DFT results

Calculations on an O atom (bonded to 2 In, 1 Ga and 1 Zn; 2.79 Å from the defect) at an O vacancy (charge +2; the missing O was bonded to 2 In and 2 Zn; nearest metals Zn at 2.3 Å, In at 2.5 Å, Zn at 3.1 Å, Ga at 3.3 Å and In at 3.3 Å) in low-density a-InGaZnO4 model with ρ = 5.24 g·cm⁻³ with r2SCAN (remark: not checked against measurements; a learned potential made the glass; without the cell's charged background, about 0.2 eV higher per unit of positive charge; with the core hole its sign may differ) yield a ΔE_B(O 1s, initial state) with respect to the pristine-film O average of 0.57 eV and an initial-state O 1s core-level shift (CLS) from the same atom's binding energy in the pristine structure of 0.06 eV.